First-principles data

Crystal  Symmetry  System  Functional  Remark  Result
AuLa3SiSe7  P63, No. 173  -  r2SCAN+rVV10 and r2SCAN  -  elastic constant (C11) 102 GPa; elastic constant (C12) 35.8 GPa; elastic constant (C13) 41.1 GPa; elastic constant (C33) 105 GPa; elastic constant (C44) 29.7 GPa
AuLa3O6  P2/m, No. 10  -  DFT (r2SCAN)  without LO-TO splitting  highest zone-center phonon frequency 629 cm⁻¹
MgGeO3  P21/m, No. 11  evaluated at temperature T = 300 K  r2SCAN+rVV10  -  lattice thermal conductivity within one 100 nm grain (a) 9.9 W/(m K); lattice thermal conductivity within one 100 nm grain (b) 27 W/(m K); lattice thermal conductivity within one 100 nm grain (c) 4.0 W/(m K)
ZrMgY2O6  P21/c, No. 14  hole-type charge carriers  HSE06 with spin–orbit coupling  -  Seebeck coefficient at 900 K (doping 1e+18 per cm³) 817 μV/K; Seebeck coefficient at 900 K (doping 1e+19 per cm³) 619 μV/K; Seebeck coefficient at 900 K (doping 1e+20 per cm³) 422 μV/K; Seebeck coefficient at 900 K (doping 1e+21 per cm³) 230 μV/K